DFT results

LiVPtZn intermetallic (F4̄3m) (cell parameters taken from LiNbPtZn) was studied in PBEsol+DMFT, where its calculated E_gap equals 0.0 eV.
Within PBEsol+DMFT, ordered Be₂Zr₀.₅Ti₀.₅ (Immm) is found to have a calculated E_gap of 0.0 eV.
Within LDA, ScTaTiFe₃ intermetallic (I4/mmm) is found to have a calculated E_gap of 0.0 eV.
Within PBEsol, L10 AuCu (-2.4% axial strain in the [001] direction) is found to have a calculated E_gap of 0.0 eV.
Cu2SnS3 (Imm2) was studied in rSCAN, where its calculated E_gap equals 0.0 eV.
InGaPAs (Pmm2) (on the lattice of InAlPAs) was studied in PBEsol, where its calculated E_gap equals 0.3 eV.
NaH₂N (P4̄2₁m) (under biaxial strain of -1.5% in the (001) plane) was studied in LDA, where its calculated E_gap equals 2.8 eV.
Within EV93, MnFePt intermetallic (Imm2) (remark: not the ground state) is found to have a calculated E_gap of 0.0 eV.
Ca4N2ClI (R-3m) was studied in r2SCAN+D4, where its calculated E_gap equals 2.7 eV.
Ga₂Al₂BP₅ (R3m) (cell parameters taken from Ga₂Al₂BAs₅) was studied in TASK, where its calculated E_gap equals 1.2 eV.
Within HSE06, Hg₂Zn₄S₅Se (R3m) (biaxially strained by +2% in the (0001) plane, cell otherwise fixed) is found to have a calculated E_gap of 1.5 eV.
ZrRuZn₂ intermetallic (P4/mmm) was studied in HSE06, where its calculated E_gap equals 0.0 eV.